First-principles data

[r²SCAN] triclinic BeZn2P2 [No. 1]: formation energy = -0.27 eV per atom
[r2SCAN+rVV10] film of ThSiO4 (100) [I4_1/amd] on CdTe (110) [F-43m]: work of separation = 0.804 J/m², shortest distance across = 2.26 Å, interface dipole = -0.432 eV
[r2SCAN+rVV10 with HSE06 band edges] B6P (0001) [R-3m] on a SiC (111)B [F-43m] substrate, fit 2: valence offset (film less substrate) = 0.169 eV, conduction offset (film less substrate) = 1.15 eV
[r2SCAN+rVV10] film of Ta2AlC (0001) [P6_3/mmc] on AlN (11-20) [P6_3mc], fit 3 (remark: this method failed a lab check: work of separation): work of separation = 2.79 J/m²
[r2SCAN+rVV10] film of RbYS2 (0001) [R-3m] on BaTe (100) [Fm-3m]: work of separation = 0.158 J/m², shortest distance across = 3.68 Å, interface dipole = -0.590 eV
[r2SCAN+rVV10] film of CaS (100) [Fm-3m] on Rb2HgO2 (001) [I4/mmm], fit 2: work of separation = 0.264 J/m², shortest distance across = 2.26 Å, interface dipole = 1.45 eV
[r²SCAN] Pt/ZnSe (001) stack: interface energy = 0.757 J/m²
[r2SCAN+rVV10 with HSE06 band edges] P-3m1 MgI2(0001) on F-43m GaAs(111)B: valence offset (film less substrate) = -2.58 eV, conduction offset (film less substrate) = 0.256 eV